DFT results

Formula  Symmetry  experiment  Method  Result
MgRuGa2  P21/c  -  r²SCAN  computed electronic band gap 0.00 eV
Mg7Se7Te7TlZn6  R3  -  r²SCAN  calculated density 4.60 g/cm³; energy relative to the most stable decomposition products 67 meV atom⁻¹; E_coh per atom 2.95 eV atom⁻¹
zirconium diiodide  P6_3/mmc  ZrI2 (α (β-MoTe2 type), P21/m): band gap = 0.1 eV (approximate, electrical)  r2SCAN+rVV10  computed lowest direct bandgap 1.26 eV
Cs2Mg2O12W3  P2_13  -  r²SCAN  bulk modulus B 44 GPa
ordered CuSe0.5S0.5  I-42d  -  PBEsol  magnetization M 0.00 Bohr magnetons per atom
CrMo7O48Ta16  Cm  -  r2SCAN+U  atomic volume 11.9 A^3/atom
GeO4PdRb2  P2_1  -  HSE06  computed electronic band gap 3.76 eV
As3In2LaSr  P3m1  -  r²SCAN  atomic volume 29.1 A^3/atom
hexagonal lanthanum(III) bromide  P6_3/m  -  r2SCAN+rVV10  magnetization M 0.00 Bohr magnetons per atom
L10 IrTi  -  -  r²SCAN  shear modulus μ 90 GPa; Young's modulus E 241 GPa
Ga2MgN4Si  Pmn2_1  -  HSE06  computed lowest direct bandgap 4.58 eV
Ta3Fe2Ru2  I4/mmm  -  r²SCAN  calculated density 13.75 g/cm³; energy relative to the most stable decomposition products 40 meV atom⁻¹; E_coh per atom 6.78 eV atom⁻¹; density of states at the Fermi level 0.66 per eV per atom